## rhombohedral YOF [No. 166], C substituting for Y
DFT-r2SCAN results
remark: the spin is unsure
local moment on the C atom (charge -4, in its PAW sphere): 0.25 μB

## triclinic ordered GeSe0.25S0.75 [No. 2], C substituting for Ge, ordered alloy, host site 2i (neighbors: 2 × S, 1 × Se, ⟨d⟩ = 2.47 Å)
r²SCAN+rVV10 results
local moment on the C atom (charge -1, in its PAW sphere): 0.30 μB